Simulation summary

SiC (silicon carbide) (F-43m, no. 216), Na interstitial at the perfect screw (0°) dislocation, Burgers vector 1/2⟨110⟩, line along ⟨110⟩, core structure: glide set, reconstructed with a double period, one defect per 12.3 Å of line
functional: r2SCAN
d_min(Na–X) in bulk, X = any neighboring atom, charge state +1: 1.99 Å
Lowdin charge of Na, bulk defect in charge state +1: 0.80 e